| compound | theory | remark | harmonic Gibbs free energy of adsorption at 10 Pa and 200 °C [eV] | harmonic Gibbs free energy of adsorption at 10 Pa and 300 °C [eV] | harmonic Gibbs free energy of adsorption at 10 Pa and 400 °C [eV] |
|---|---|---|---|---|---|
| NO on Mo(111) | r2SCAN+rVV10//rev-vdW-DF2 | the same calculation in rev-vdW-DF2 missed its lab check on binding energies | -2.37 | -2.12 | -1.86 |